Computed values

formula, symmetry, case, functional, remark, result
Pd5Tl2Se6, "P4_2/mnm, tetragonal", temperature: 300, r²SCAN, "without scattering by electrons; metallic, and in good metals electrons carry most of the heat; the lattice part leaves out scattering by electrons, so may be too high", "κL along the highest-κ direction at 300 K (r2SCAN, BTE) 1.13 W/(m K); average lattice thermal conductivity κL at 300 K without isotope scattering (Boltzmann transport equation, r2SCAN) 1.13 W/(m K); κ_lat along the a axis at 300 K from the phonon Boltzmann equation in r2SCAN 1.13 W/(m K); κph(300 K) parallel to b from the Peierls–Boltzmann equation at the r²SCAN level 1.13 W/(m K); κL,c(300 K) from DFT (r2SCAN) + phonon BTE 1.10 W/(m K)"
NiSr2H6, "Cmce, orthorhombic", -, "r2SCAN with the gap of HSE06, with independent particles", -, Im(ñ) of the film at 193 nm 0.76; refractive index n of the film at 193 nm 2.28